Computed values

1. Cu2HgSiSe4 (I-42m), (101) surface, ending in half a plane of Hg over Se: r²SCAN tensile surface stress averaged over directions -0.3 N/m
2. ordered SrSe0.5S0.5 (P4/mmm), (110) face, top layer Sr2SeS, then Sr2SeS: r2SCAN+rVV10 tensile surface stress averaged over directions 0.8 N/m
3. NiPdTe (Pnma), (001) face, top layer Te, then Pd: r²SCAN tensile surface stress averaged over directions 0.0 N/m
4. Sc7Te (Cmcm), (010) face, top layer 2 Sc, then Sc2Te: r²SCAN tensile surface stress averaged over directions 0.7 N/m
5. Ag2ZrTe3 (C2/m), (20-1) face, top layer Te, then Te and Zr: r2SCAN+rVV10 tensile surface stress averaged over directions 0.5 N/m
6. Sc2ZrN3 (Immm), (011) face, top layer half a layer of Zr, then N: r²SCAN tensile surface stress averaged over directions 0.7 N/m
7. Ba2MgIn6 (P-3m1), (10-10) surface, ending in In over Ba: r²SCAN tensile surface stress averaged over directions 0.9 N/m
8. CuRh(SO4)2 (C2/m), (001) face, top layer half a layer of Cu, then O: r²SCAN tensile surface stress averaged over directions -0.5 N/m
9. NdCuSi (P6_3/mmc), (10-12) face, top layer CuSi, then 2 Nd: r²SCAN tensile surface stress averaged over directions 0.7 N/m
10. B11 TiAu, (001) face, top layer Au, then Ti: r²SCAN tensile surface stress averaged over directions 3.4 N/m
11. Ba4FeRuO8 (Cmmm), (010) surface, ending in Ba2O2 over FeRuO4: r2SCAN+U tensile surface stress averaged over directions 1.3 N/m
12. ordered Ga0.5Al0.5O (R-3m), (10-11) face, top layer half a layer of Ga, then O: r²SCAN tensile surface stress averaged over directions 1.0 N/m
13. CaRh2Si2 (I4/mmm), (001) face, top layer half a layer of Ca, then Si: r²SCAN tensile surface stress averaged over directions 0.3 N/m
14. ZrS3 (P2_1/m), (102) face, top layer S, then S, Zr, S, S, S and S: r2SCAN+rVV10 tensile surface stress averaged over directions 0.2 N/m
15. Sr3La2N4 (C2/m), (001) face, top layer La, then N: r²SCAN tensile surface stress averaged over directions 0.9 N/m
16. Tm4Ni2InGe4 (C2/m), (010) face, top layer Tm4Ni2InGe4, then Tm4Ni2InGe4: r²SCAN tensile surface stress averaged over directions 1.6 N/m
17. LaAg2 (Imma), (001) surface, ending in 2 Ag over La: r²SCAN tensile surface stress averaged over directions 0.7 N/m
18. Ni4Ge3Si (P21/m), (10-1) surface, ending in Ge over Ni: r²SCAN tensile surface stress averaged over directions 2.1 N/m
19. Zn2AlO2N (Cmc2_1), (310) face, top layer ZnO, then ZnAlON: r²SCAN tensile surface stress averaged over directions -0.9 N/m
20. TaCo2B (P2_1/c), (010) face, top layer 2 Co, then TaB: r²SCAN tensile surface stress averaged over directions 4.2 N/m
21. TeO2 (Pmc2_1), (110) face, top layer O, then TeO: r2SCAN+rVV10 tensile surface stress averaged over directions 0.6 N/m
22. gamma-CoV2O6, (010) face, top layer O (out of 3 O), then 2 O (out of 3 O) and V: r2SCAN+U tensile surface stress averaged over directions -0.4 N/m
23. LaSbTe (P4/nmm), (100) face, top layer half a layer of LaSbTe, then LaSbTe: r2SCAN+rVV10 tensile surface stress averaged over directions 0.6 N/m
24. CO2 (P4_2/mnm), (100) face, top layer O, then C: r2SCAN+rVV10 tensile surface stress averaged over directions 0.1 N/m
25. perovskite FeTiO3 (Pnma), (100) surface, ending in 2 O over O: r2SCAN+U tensile surface stress averaged over directions 1.4 N/m
26. 6H-perovskite Ba3FeIr2O9, (0001) face, top layer half a layer of Fe, then 3 O: r²SCAN tensile surface stress averaged over directions -0.8 N/m
27. SrIr2B2 (Fddd), (111) surface, ending in Sr over B: r²SCAN tensile surface stress averaged over directions 1.8 N/m
28. Mo, (110) face, top layer Mo, then Mo: r²SCAN tensile surface stress averaged over directions 3.0 N/m
29. Mg2PtZn3 (R-3m), (10-11) face, top layer half a layer of Zn, then Mg: r²SCAN tensile surface stress averaged over directions 0.7 N/m
30. ScRu3C (Pm-3m), (110) face, top layer half a layer of Ru, then ScRuC: r²SCAN tensile surface stress averaged over directions 1.8 N/m
31. Heusler alloy Ru2TiGe, (100) face, top layer half a layer of Ru, then TiGe: r²SCAN tensile surface stress averaged over directions 2.9 N/m
32. BaAg2Te2 (Pnma), (210) face, top layer Te, then Te and Ba: r2SCAN+rVV10 tensile surface stress averaged over directions 0.1 N/m